Simulation summary

With r²SCAN, we obtain for the neutral point defect Y(i) in tetragonal Y2ScGa9 [P4/mmm, #123] (24 atoms per supercell, pure elements as reference) (remark: doubtful) an E_f of 1.44 eV.
Calculations on the neutral point defect Vac(Se) (site 1 of 3) in triclinic Cd2Hg2Se3Te [P1, #1] (32 atoms per supercell, pure elements as reference) with HSE06 (remark: doubtful: it includes the strain energy of another functional's geometry) yield an E_f of 2.19 eV.
Calculations on the neutral point defect Vac(Li) (site 4 of 6) in trigonal Li14MnCuO9 [P3, #143] (25 atoms per supercell, pure elements as reference) with r²SCAN (remark: doubtful: it includes the strain energy of another functional's geometry) yield an E_f of 2.29 eV.
Calculations on the neutral point defect Na(Mn) in tetragonal Na2MnSnSe4 [P-4, #81] (32 atoms per supercell, pure elements as reference) with LDA (remark: doubtful: it includes the strain energy of another functional's geometry) yield an E_f of -0.75 eV.
With PET-OMat-S (machine-learned potential), we obtain for the neutral point defect Vac(W) (site 2 of 2) in orthorhombic Ta3W2N5 [Amm2, #38] (50 atoms per supercell, pure elements as reference) an E_f of -1.09 eV.
Calculations on the neutral point defect Vac(Al) (site 1 of 2) in rhombohedral GaAl2BAs4 [R3m, #160] (32 atoms per supercell, pure elements as reference) with r²SCAN (remark: doubtful) yield an E_f of 3.68 eV.
With LDA, we obtain for a neutral Se-on-Te antisite (site 2 of 3) in Ga8Te3Se5 [Pm] (32-atom cell, from the pure elements) (remark: doubtful: it includes the strain energy of another functional's geometry) an E_f of -0.54 eV.
Calculations on the neutral point defect Mg(In) in orthorhombic Mg5In [Cmmm, #65] (supercell of 36 atoms, under indium-rich conditions) with r²SCAN yield an E_f of 0.66 eV.
Calculations on a neutral In-on-Sc antisite (site 1 of 4) in Sc4InAl2N7 [Cm] (42-atom cell, from the pure elements) with r2SCAN+rVV10 yield an E_f of 4.75 eV.
With r²SCAN, we obtain for a neutral As vacancy in Y6As2PS3 [P-1] (36-atom cell, from the pure elements) an E_f of 4.03 eV.
Calculations on a neutral Pd vacancy in Sc2PtPd [P4/mmm] (32-atom cell, from the pure elements) with HSE06 (remark: doubtful: it includes the strain energy of another functional's geometry) yield an E_f of 2.04 eV.
With PET-OMAD-S (machine-learned potential), we obtain for the neutral point defect Vac(Hf) (site 2 of 3) in orthorhombic Hf5Ga6 [Cmmm, #65] (supercell of 44 atoms, under hafnium-rich conditions) an E_f of 2.99 eV.